rev-vdW-DF2 gives SiI4* dissociation to SiI3* and I* on Mo/Si-terminated t-MoSi2(110) (remark: this method missed its lab check; the barrier may be too low, as DFT didn't follow the whole path) a transition-state energy relative to the adsorbed reactant of 0.30 eV and a transition-state energy referenced to the vapor-phase reactant of -2.93 eV.
rev-vdW-DF2 predicts that the surface reaction Si2H6(ads) → 2 SiH3(ads) on Mo(110) with 2.3 preadsorbed Cp ligands per nm² (cell cross-section 1.75 nm^2) (remark: this method missed its lab check on clean surfaces' barriers; an adsorbed state may be short-lived; it may split as it lands; the path may rise further; only an estimate, as no saddle converged; the top lies below the separated reactants or products) has a transition-state energy relative to the adsorbed reactant of -0.02 eV.
optB88-vdW//rev-vdW-DF2 gives RuOF4* → RuOF3* + F* on Ru(0001) precovered with 13.8 Al/nm² (cell cross-section 1.02 nm^2) (remark: the same calculation in rev-vdW-DF2 missed its lab check on clean surfaces' barriers; an adsorbed state may be short-lived; it may split as it lands; further bonds break past the saddle) a transition-state energy relative to the adsorbed reactant of 0.20 eV.
rev-vdW-DF2 gives the reaction Ir(EtCp)(cod)* → Ir(cod)* + (EtCp)* on Ir(211) precovered with 7.7 CO per nm² (1.82 nm² cell, cod: 1,5-cyclooctadiene) (remark: this method missed its lab check on clean surfaces' barriers; DFT didn't follow the whole path) a transition-state energy relative to the adsorbed reactant of 1.02 eV.
r²SCAN+rVV10//rev-vdW-DF2 predicts that CHCHCCH(O)CH2CHCC(a) → CHCHCCHO(a) + CH2CHCC(a) on the rhodium (100) surface (remark: the same calculation in rev-vdW-DF2 missed its lab check) has a transition-state energy relative to the adsorbed reactant of 0.78 eV.
RPBE//rev-vdW-DF2 predicts that the surface reaction SiHCl3* → SiHCl2* + Cl* on NiSi (111), Ni/Si-terminated, carrying 6.9 Cl per nm² beforehand (cell cross-section 1.16 nm^2) (remark: the layer rearranges into a higher form than its reference, and a lower one may exist; the reactant is unbound in this method, so this means little) has a transition-state energy relative to the adsorbed reactant of 2.84 eV.
rev-vdW-DF2 predicts that the reaction Hf(MeCp)(CH3)* → Hf(CH3)* + (MeCp)* on Hf/N-terminated HfN(100) (remark: this method missed its lab check; DFT didn't follow the whole path) has a transition-state energy relative to the adsorbed reactant of 1.69 eV.
optB88-vdW//rev-vdW-DF2 gives the elementary step BH2OCH(CH2N(CH3)2)(CH3)* → BHOCH(CH2N(CH3)2)(CH3)* + H* on the (111) surface of nickel (remark: the same calculation in rev-vdW-DF2 missed its lab check; a lower, chelated state may have been missed) a transition-state energy relative to the adsorbed reactant of 0.03 eV.
r²SCAN+rVV10//rev-vdW-DF2 predicts that the reaction AlH3(N(CH3)3)* → AlH3* + N(CH3)3* on Al/Ni-terminated NiAl(110) precovered with 3.0 Me-amd per nm² (1.64 nm² cell, Me-amd: N,N'-dimethylacetamidinate) (remark: the same calculation in rev-vdW-DF2 missed its lab check on clean surfaces' barriers; getting through the layer probably has a higher barrier) has a transition-state energy relative to the adsorbed reactant of 0.17 eV and a transition-state energy referenced to the vapor-phase reactant of -0.26 eV.
optB88-vdW//rev-vdW-DF2 predicts that the reaction H2* → 2 H* on Al/Ir-terminated IrAl(110) precovered with 11.7 H per nm² (cell cross-section 1.02 nm^2) (remark: the same calculation in rev-vdW-DF2 missed its lab check on clean surfaces' barriers) has a transition-state energy relative to the adsorbed reactant of 1.08 eV, a reverse Ea relative to isolated adsorbed products of 1.80 eV and a transition-state energy referenced to the vapor-phase reactant of 1.01 eV.
optB88-vdW//rev-vdW-DF2 predicts that the decomposition of CCCHCC* to CCCCC* + H* over Al/Co-terminated CoAl(110) in the presence of preadsorbed atomic iodine (3.3 atoms/nm²) (cell cross-section 0.91 nm^2) (remark: the same calculation in rev-vdW-DF2 missed its lab check on clean surfaces' barriers) has a transition-state energy relative to the adsorbed reactant of 2.26 eV, a reverse Ea relative to isolated adsorbed products of 1.59 eV and a coverage-induced shift of the transition-state energy from its clean-surface value, both relative to the gas phase of 1.35 eV.
optB88-vdW//rev-vdW-DF2 gives the reaction Ti(CH3)2Cp2* → Ti(CH3)Cp2* + CH3* on N/Ti-terminated TiN(100) (remark: the same calculation in rev-vdW-DF2 missed its lab check; the barrier may be too low, as DFT didn't follow the whole path) a transition-state energy relative to the adsorbed reactant of 0.40 eV and a transition-state energy referenced to the vapor-phase reactant of -0.65 eV.
rev-vdW-DF2 gives the reaction Ta(N(CH3)2)2* → Ta(N(CH3)2)* + N(CH3)2* on Al-terminated Al3Ta(110) precovered with 17.2 Al per nm² (cell cross-section 1.4 nm^2) (remark: this method missed its lab check on clean surfaces' barriers; a lower path, on which other bonds change too, may exist) a transition-state energy relative to the adsorbed reactant of 0.90 eV.
r²SCAN+rVV10//rev-vdW-DF2 gives the reaction SiH2Cl2* → SiHCl2* + H* on Si-terminated TaSi2(10-12) precovered with 15.7 F per nm² (1.53 nm² cell) (remark: the same calculation in rev-vdW-DF2 missed its lab check on clean surfaces' barriers; the surface itself rearranges; the layer rearranges into a lower form than its reference; it may split as it lands; the layer has a lower arrangement that the search missed; counts from the reactant's rearranged layer; the search may have missed a lower arrangement of the layer; may include a further rebuilding of the surface) a transition-state energy relative to the adsorbed reactant of 1.80 eV.
r²SCAN+rVV10//rev-vdW-DF2 gives Co(CH2CHCH2)(CO)3* → Co(CO)3* + CH2CHCH2* on I-precovered, Si-terminated CoSi2(111) (6.1 I/nm²) (cell cross-section 1.49 nm^2) (remark: the same calculation in rev-vdW-DF2 missed its lab check on clean surfaces' barriers; the barrier may be far too high, as the path may not begin at the reactant's lowest pose; the layer rearranges into a higher form than its reference, and a lower one may exist; the search may have missed a lower arrangement of the layer; a lower path may have been missed) a transition-state energy relative to the adsorbed reactant of 1.38 eV and a transition-state energy referenced to the vapor-phase reactant of 0.87 eV.
r²SCAN+rVV10//rev-vdW-DF2 predicts that the elementary step CCHCHC* → 2CHC* on RuAl(110) (Al/Ru-terminated) (remark: the same calculation in rev-vdW-DF2 missed its lab check; the slab's lower magnetic state isn't used) has a transition-state energy relative to the adsorbed reactant of 1.11 eV.
r²SCAN+rVV10//rev-vdW-DF2 gives the reaction Ti(CH2)(CH3)Cp2* → Ti(CH3)Cp2* + CH2* on Si-terminated C49-TiSi2(021) (axes a < c < b) (remark: the same calculation in rev-vdW-DF2 missed its lab check) a transition-state energy relative to the adsorbed reactant of 0.84 eV.
RPBE//rev-vdW-DF2 predicts that the reaction Si3H8* → SiH3SiH2SiH2* + H* on Ni-terminated δ-Ni2Si(100) (axes b < a < c) precovered with 2.9 PF3 per nm² (1.05 nm² cell) (remark: the layer rearranges into a higher form than its reference, and a lower one may exist; an adsorbate has partly split; it may split as it lands) has a transition-state energy relative to the adsorbed reactant of 0.05 eV.
r²SCAN+rVV10//rev-vdW-DF2 gives the reaction Ni(Cp)* → Ni(cyclo[CCHCHCHCH])* + H* on Al-terminated Ni2Al3(10-11) (remark: the same calculation in rev-vdW-DF2 missed its lab check) a transition-state energy relative to the adsorbed reactant of 1.71 eV.
rev-vdW-DF2 predicts that the reaction Zr(CH2)(CH3)Cp2* → Zr(CH3)Cp2* + CH2* on Al-terminated D023-ZrAl3(110) (remark: this method missed its lab check; the barrier may be too low, as DFT didn't follow the whole path) has a transition-state energy relative to the adsorbed reactant of 1.19 eV.
r²SCAN+rVV10//rev-vdW-DF2 predicts that Mo((CH3)3CN)2(NH2)* → Mo((CH3)3CN)2* + NH2* on Mo/N-terminated β-Mo2N(001) (remark: the same calculation in rev-vdW-DF2 missed its lab check; the program warned about an electronic state) has a transition-state energy relative to the adsorbed reactant of 0.56 eV.
optB88-vdW//rev-vdW-DF2 gives the reaction Cu(P(CH3)3)(acac)* → Cu(CH3C(O)CHC(CH2)O)(P(CH3)3)* + H* on Al/Cu-terminated η2-CuAl(001) (axes b < c < a) (acac: acetylacetonate) (remark: the same calculation in rev-vdW-DF2 missed its lab check) a transition-state energy relative to the adsorbed reactant of 0.57 eV and a transition-state energy referenced to the vapor-phase reactant of -2.91 eV.
RPBE//rev-vdW-DF2 gives the elementary step Ta(CH3O)5(NH2)* → Ta(CH3OH)(CH3O)4(NH)* on the N termination of ε-TaN(10-11) (remark: the barrier may be far too high, as the path may not begin at the reactant's lowest pose; only an estimate, as no saddle converged) a transition-state energy relative to the adsorbed reactant of 0.50 eV.
optB88-vdW//rev-vdW-DF2 gives the reaction SiH2Cl2* → SiH2Cl* + Cl* on Si-terminated IrSi(011) (axes b < a < c) precovered with 4.4 PF3 per nm² (cell cross-section 1.57 nm^2) (remark: the same calculation in rev-vdW-DF2 missed its lab check on clean surfaces' barriers) a transition-state energy relative to the adsorbed reactant of 1.10 eV, a reverse Ea relative to isolated adsorbed products of 1.51 eV and a transition-state energy referenced to the vapor-phase reactant of 0.63 eV.